Calculated properties

Within HSE06, the F_S-Re_Mo complex in 2H-MoS₂ in P6₃/mmc is found to have a trap level Et − Ev (+1/0) of 0.34 eV, a trap depth Ec − Et (+1/0) of 1.10 eV, a trap level Et − Ev (0/-1) of 1.40 eV and a trap depth Ec − Et (0/-1) of 0.04 eV.
Within HSE06, N on O's site in GaGeO3 in P-31m is found to have a trap level Et − Ev (0/-1) of 2.07 eV and a trap depth Ec − Et (0/-1) of 1.86 eV.